Calculated properties

compound; symmetry; method; result; experiment
SrAuO2; P4/mmm; r2SCAN meta-GGA; "density 8.663 g/cm³; mean distance to the nearest neighbour 2.265 Å; lattice constant a 4.232 Å; lattice constant c 3.388 Å; mean distance from the Au site to its 4 nearest neighbours 2.116 Å"; -
Ce2CuO4; Cmce; DFT (PBEsol); "density 7.418 g/cm³; mean distance to the nearest neighbour 2.087 Å; lattice constant a 5.261 Å; lattice constant b 12.19 Å; lattice constant c 5.696 Å; mean distance from the Ce site to its 8 nearest neighbours 2.525 Å"; -
InSeH; P-1; rVV10; "density 4.515 g/cm³; mean distance to the nearest neighbour 2.149 Å; lattice constant a 3.939 Å; lattice constant b 5.909 Å; lattice constant c 6.440 Å; mean distance from the In site to its first shell of neighbours 2.897 Å"; -
MnRu3Ga2; P-3m1; r2SCAN meta-GGA; "density 10.30 g/cm³; mean distance to the nearest neighbour 2.570 Å; lattice constant a 4.227 Å; lattice constant c 5.184 Å; mean distance from the Ru site to its 14 nearest neighbours 2.761 Å"; -
CaMgZnWO6; R3; r2SCAN meta-GGA; "density 5.906 g/cm³; mean distance to the nearest neighbour 1.977 Å; lattice constant a 5.273 Å; lattice constant c 14.35 Å; mean distance from Zn to its 3 nearest neighbours 2.073 Å; mean distance from Mg to its 3 nearest neighbours 1.978 Å"; -
NbW2RuN4; P3m1; DFT (PBEsol); "density 12.65 g/cm³; mean distance to the nearest neighbour 2.118 Å; lattice constant a 2.872 Å; lattice constant c 11.34 Å; mean distance from the W site to its 6 nearest neighbours 2.163 Å"; -
BaO; F-43m; r2SCAN meta-GGA; "density 4.902 g/cm³; mean distance to the nearest neighbour 2.565 Å; lattice constant a 5.923 Å; shortest distance from Ba to another atom 2.565 Å"; BaO (cubic, Fm-3m): density = 5.992 g/cm³ (single crystal, 298 K)
BeMgSn2P4; I-42m; r2SCAN meta-GGA; "density 3.683 g/cm³; mean distance to the nearest neighbour 2.319 Å; lattice constant a 5.680 Å; lattice constant c 11.03 Å; mean distance from the P site to its first shell of neighbours 2.195 Å"; -
Ca2WO5; C2/c; DFT (PBEsol); "density 5.494 g/cm³; mean distance to the nearest neighbour 1.997 Å; lattice constant a 10.98 Å; lattice constant b 5.375 Å; lattice constant c 7.501 Å; β of the conventional cell 110.0 °"; -
KRbAuBr3I; Pm; r2SCAN meta-GGA; "density 4.302 g/cm³; mean distance to the nearest neighbour 2.860 Å; lattice constant a 7.608 Å; lattice constant b 4.462 Å; lattice constant c 7.841 Å; β of the conventional cell 93.75 °"; -
SrLaZr2O6; I-42m; r2SCAN meta-GGA; "density 6.005 g/cm³; mean distance to the nearest neighbour 2.202 Å; lattice constant a 5.756 Å; lattice constant c 8.428 Å; mean distance from the Zr site to its 6 nearest neighbours 2.107 Å"; -
Li2BrClF8; P-4; r2SCAN meta-GGA; "density 2.640 g/cm³; mean distance to the nearest neighbour 1.848 Å; lattice constant a 6.324 Å; lattice constant c 4.422 Å; mean distance from Br to its 4 nearest neighbours 1.908 Å; mean distance from Cl to its 4 nearest neighbours 1.815 Å"; -
Mg6LaHf; P4/mmm; r2SCAN meta-GGA; "density 4.010 g/cm³; mean distance to the nearest neighbour 3.098 Å; lattice constant a 5.151 Å; lattice constant c 7.228 Å; mean distance from the Hf site to its 8 nearest neighbours 3.046 Å"; -
LaZnGe; Imma; r2SCAN meta-GGA; "density 6.565 g/cm³; mean distance to the nearest neighbour 2.715 Å; lattice constant a 4.271 Å; lattice constant b 8.843 Å; lattice constant c 7.418 Å; mean distance from the Ge site to its 4 nearest neighbours 2.708 Å"; -
GePbC3; R-3m; r2SCAN+rVV10; "density 7.892 g/cm³; mean distance to the nearest neighbour 1.801 Å; lattice constant a 3.341 Å; lattice constant c 41.24 Å; mean distance from the Pb site to its 3 nearest neighbours 2.173 Å"; -
K2Ag2Cd2Se3S; P1; r2SCAN meta-GGA; "density 4.588 g/cm³; mean distance to the nearest neighbour 2.632 Å; lattice constant a 5.701 Å; lattice constant b 7.049 Å; lattice constant c 7.339 Å; mean distance from Se to its 3 nearest neighbours 2.633 Å"; -
MoRu3; P6_3/mmc; r2SCAN meta-GGA; "density 11.86 g/cm³; mean distance to the nearest neighbour 2.677 Å; lattice constant a 5.462 Å; lattice constant c 4.326 Å; mean distance from the Ru site to its 12 nearest neighbours 2.704 Å"; -
Sr3CaSO3; Amm2; r2SCAN meta-GGA; "density 4.240 g/cm³; mean distance to the nearest neighbour 2.571 Å; lattice constant a 3.722 Å; lattice constant b 10.76 Å; lattice constant c 7.491 Å; mean distance from O to its 6 nearest neighbours 2.620 Å"; -
CaYRh4; F-43m; r2SCAN meta-GGA; "density 8.527 g/cm³; mean distance to the nearest neighbour 2.802 Å; lattice constant a 7.496 Å; mean distance from Rh to its 6 nearest neighbours 2.650 Å"; -
AgCuSb; F-43m; DFT (PBEsol); "density 8.160 g/cm³; mean distance to the nearest neighbour 2.686 Å; lattice constant a 6.203 Å; mean distance from the Cu site to its 4 nearest neighbours 2.686 Å"; -
Nb2SnS2Se4; P3m1; r2SCAN+D3(BJ); "density 5.646 g/cm³; mean distance to the nearest neighbour 2.578 Å; lattice constant a 3.564 Å; lattice constant c 18.30 Å; mean distance from the Nb site to its 6 nearest neighbours 2.587 Å"; -
GeHfO4; Cmmm; r2SCAN meta-GGA; "density 8.001 g/cm³; mean distance to the nearest neighbour 1.932 Å; lattice constant a 6.487 Å; lattice constant b 6.624 Å; lattice constant c 3.044 Å; mean distance from the Hf site to its 6 nearest neighbours 2.058 Å"; -
SrMgNI; P6_3mc; r2SCAN meta-GGA; "density 4.778 g/cm³; mean distance to the nearest neighbour 2.611 Å; lattice constant a 3.755 Å; lattice constant c 14.39 Å; mean distance from the Mg site to its 3 nearest neighbours 2.348 Å"; -
Hf2PtSSe5; P3m1; r2SCAN+rVV10; "density 7.635 g/cm³; mean distance to the nearest neighbour 2.587 Å; lattice constant a 3.713 Å; lattice constant c 17.83 Å; mean distance from the Pt site to its 6 nearest neighbours 2.511 Å"; -